First-principles data

CaMnP2O7(010) (P-1), 3 O termination above Ca, from the bulk band edges by HSE06 → ionization energy 7.49 eV
CaZnO2(100) (Pnma), O termination above CaZn, from the bulk band edges by HSE06 → ionization energy 7.91 eV
C6H12Cl2GeSe2(110) (Cmc21), Cl termination above Cl, Ge, H, CH2, 2 H, H, C, CSe and H, from the bulk band edges by HSE06 → ionization energy 6.16 eV
FeNbF6(-111) (P-1), F termination above 2 F, from the bulk band edges by r2SCAN+U → ionization energy 5.17 eV
MgHgSe2(10-10) (P3m1), MgSe termination above HgSe, from the bulk band edges by r2SCAN+rVV10 → ionization energy 5.68 eV
Cu10Hg3Zn2Sn5S20(001) (C2), half a layer of Hg termination above S, Cu, S, Sn, S, Cu, S, Hg, S, Cu, S, Sn and S, from the bulk band edges by HSE06 → ionization energy 5.52 eV
4H-BaSrMn2O6(10-12), half a layer of O termination above Mn, from the bulk band edges by r2SCAN+U → ionization energy 6.17 eV
Ba2ZnSe3 (Pnma), (101) surface, ending in Ba over 2 Se and Se, from the bulk band edges by HSE06 → ionization energy 3.88 eV